Computed values

Q: What does r²SCAN give for ZrV₃Co₂ (Fmm2, no. 42)?
A: The avg. distance from Zr to its 15 NNs is 2.892 Å.